Computed values

| formula | symmetry | case | theory | remark | result |
|---|---|---|---|---|---|
| Ag₃Pt | #221 | - | WC | doubtful | density of states within about 0.4 eV of the Fermi level 0.307 states/eV per atom |
| (100)-oriented NiPt₂Zn surface | #139 | 9.7 Å thick layer | r²SCAN | - | density of states within about 0.2 eV of the Fermi level 0.610 states/eV per atom; spin polarisation near the Fermi level -40.06 %; largest spin moment on one atom 1.105 μB |
| RuNi2Al3 | P-3m1 | Si substituting for Al (next to 6 Ni and 2 Ru), 1 in 18 | r²SCAN | - | density of states within about 0.4 eV of the Fermi level 0.493 states/eV per atom |
| ZrPt2Se4Te2 | P3m1 | neutral Zr vacancy, 36-atom cell, from the pure elements | r²SCAN+D3(BJ)+SOC | doubtful: it includes the strain energy of another functional's geometry | defect formation energy 5.02 eV |
| (100)-oriented AlAsB₂P₂ surface | #5 | 5.1 Å thick layer | LDA | - | electron affinity 4.98 eV |
| B2 MnPd | Pm-3m | Ir substituting for Pd, 1 in 16 | GGA-PBEsol | - | density of states within about 0.4 eV of the Fermi level 0.600 states/eV per atom; net spin moment of the cell 0.000 μB; largest spin moment on one atom 3.837 μB |
| Bi₂Pt₃Se₂ | #199 | substitutional Pb on the Pt site, site fraction 1/12 | r²SCAN+SOC | doubtful: it includes the strain energy of another functional's geometry | substitution energy 1.23 eV |
| Ba₂F₆Pb | #71 | - | HSE | - | volume 19.1 Å³ per atom |
| (112̄0)-oriented AsGa₃In₂Sb₄ surface | #160 | 4.4 Å thick layer | GGA-PBEsol | - | surface energy 0.42 J/m² |
| AgCuMn₂Se₈Sn₂Zn₂ | #5 | - | HSE | - | calculated band gap 0.00 eV |
| Ni₂Pd | #71 | substitutional Pt on the Ni site, x_Pt = 25% | r²SCAN | - | density of states within about 0.4 eV of the Fermi level 0.954 states/eV per atom; spin polarisation near the Fermi level -64.65 %; net spin moment of the cell 3.527 μB; largest spin moment on one atom 0.980 μB |
| Ca₂Pb₄S₃Se₃ | #47 | - | LDA | - | calculated band gap 1.01 eV |